DFT results

formula, symmetry, method, result
MgZnIn4O8, F-43m, PW91, polycrystalline shear modulus in the Voigt-Reuss-Hill approximation 56.14 GPa; Young's modulus (Voigt–Reuss–Hill average) 147.9 GPa; elastic modulus C11 190.8 GPa; elastic modulus C12 107.2 GPa; elastic modulus C44 68.39 GPa
PbTiO2Te, "P4/mmm, no. 123", SevenNet-l3i5 (machine-learned potential), polycrystalline shear modulus in the Voigt-Reuss-Hill approximation 30.53 GPa; Young's modulus (Voigt–Reuss–Hill average) 82.74 GPa; elastic modulus C11 220.8 GPa; elastic modulus C12 148.1 GPa; elastic modulus C13 26.26 GPa; elastic modulus C33 116.4 GPa
ZrTi2VC4, "Pmmm, no. 47", PET-MAD-S 1.6 (machine-learned potential), polycrystalline shear modulus in the Voigt-Reuss-Hill approximation 166.1 GPa; Young's modulus (Voigt–Reuss–Hill average) 404.2 GPa; VRH Poisson's ratio 0.217; longitudinal sound speed in the polycrystalline material 9.075 km s⁻¹; transverse elastic wave velocity in the polycrystal 5.456 km s⁻¹; Debye temperature from elastic constants 816.9 K
Al4NPAs2, "Cm, no. 8", GFN1-xTB (tight binding), polycrystalline shear modulus in the Voigt-Reuss-Hill approximation 28.12 GPa; Young's modulus (Voigt–Reuss–Hill average) 73.97 GPa; VRH Poisson's ratio 0.315; empirically predicted hardness HV 4.246 GPa; longitudinal sound speed in the polycrystalline material 5.618 km s⁻¹; transverse elastic wave velocity in the polycrystal 2.917 km s⁻¹
Ga3AlAs2Sb2, "Pmm2, no. 25", SevenNet-0 (machine-learned potential), polycrystalline shear modulus in the Voigt-Reuss-Hill approximation 19.07 GPa; Young's modulus (Voigt–Reuss–Hill average) 50.54 GPa
TiWTe8, P422, GGA-PBE, polycrystalline shear modulus in the Voigt-Reuss-Hill approximation 18.01 GPa; Young's modulus (Voigt–Reuss–Hill average) 45.48 GPa; elastic modulus C11 70.36 GPa; elastic modulus C12 15.01 GPa; elastic modulus C13 9.59 GPa; elastic modulus C33 78.11 GPa
HgZn3SeSTe2, "Cm, no. 8", Stillinger-Weber (force field), polycrystalline shear modulus in the Voigt-Reuss-Hill approximation 25.85 GPa; Young's modulus (Voigt–Reuss–Hill average) 68.77 GPa; VRH Poisson's ratio 0.330; longitudinal sound speed in the polycrystalline material 4.094 km s⁻¹; transverse elastic wave velocity in the polycrystal 2.061 km s⁻¹; Debye temperature from elastic constants 232.2 K
ZrSSe, "P3m1, no. 156", optB88-vdW, polycrystalline shear modulus in the Voigt-Reuss-Hill approximation 24.34 GPa; Young's modulus (Voigt–Reuss–Hill average) 59.92 GPa; elastic modulus C11 124.5 GPa; elastic modulus C12 26.74 GPa; elastic modulus C13 10.83 GPa